DFT results

When Rb₂TlPaF₈ (I-4m2, #119) is calculated with r2SCAN, the DOS effective mass md* of the conduction band is 49 mₑ, the effective density of states in the conduction band at 300 K is 8.7e+21 cm⁻³, the CB1–CB2 separation is 0.00 eV, the valence-band hole effective mass is 4.2 mₑ, the hole density-of-states effective mass is 6.8 mₑ and the effective DOS Nv (T = 300 K) is 4.4e+20 cm⁻³.

We ran r²SCAN+rVV10 on SrSmCuSe3 (Cmcm) and found that its DOS effective mass md* of the conduction band is 0.72 mₑ, its effective density of states in the conduction band at 300 K is 1.5e+19 cm⁻³, its CB1–CB2 separation is 0.36 eV, its valence-band hole effective mass is 0.92 mₑ, its hole density-of-states effective mass is 1.4 mₑ and its effective DOS Nv (T = 300 K) is 4.3e+19 cm⁻³.